{"compound": "GeSi2O6", "space_group": "C222", "system": "+1% uniaxial strain along [001]", "method": "DFT (PBEsol)", "m_e* [mₑ]": 0.54}